- aqueous conversion of [Fe(SO3)(H2O)5]⁺ (octahedral, sextet, ligand bound by 1 O) to [Fe(HSO3)(OH)(H2O)4]⁺ (octahedral, sextet, ligand bound by 1 O, protonated at O), balanced by liquid water; ligand, in any protonation state: sulfite: LC-ωPBE-D3(BJ)/SMD//B3LYP-D4 with no outer waters (remark: not checked against measurements) standard Gibbs free energy change at 25 °C 6.8 kJ mol⁻¹
- aqueous conversion of [V(NH3)(H2O)5]³⁺ (octahedral, triplet) to [V(NH3)(H2O)6]³⁺ (capped octahedral, triplet), equation balanced using liquid H2O: LC-ωPBE-D3(BJ)/SMD//B3LYP-D4 with no outer waters (remark: not checked against measurements) standard Gibbs free energy change at 25 °C 40.9 kJ mol⁻¹